Calculated properties

Task: estimate the learned potential, on a structure that it relaxed and DFT didn't result for the (010) surface of Na2CuNiO4 (P-1).
Answer: H adsorption energy from a machine-learned potential (structure relaxed with the same potential) -1.97 eV

Q: What does learned potential, on a structure that it relaxed and DFT didn't give for the (111) surface plane of Ni$_{8}$H (Fm$\bar{3}$m, No. 225)?
A: The H adsorption energy from a machine-learned potential (structure relaxed with the same potential) is -0.62 eV, the O adsorption energy from a machine-learned potential (structure relaxed with the same potential) is 0.17 eV and the E$_{ads}$(H) − E$_{ads}$(O) (MLIP relaxation and energies) is -0.78 eV.

Q: What does learned potential, on a structure that it relaxed and DFT didn't give for the (10$\bar{1}$) surface plane of Ba$_{2}$Fe$_{2}$O$_{5}$ (C2, No. 5)?
A: The H adsorption energy from a machine-learned potential (structure relaxed with the same potential) is -0.86 eV, the O adsorption energy from a machine-learned potential (structure relaxed with the same potential) is 1.98 eV, the OH adsorption energy from relaxation with a machine-learned potential is 0.34 eV and the OOH adsorption energy from relaxation with a machine-learned potential is 3.75 eV.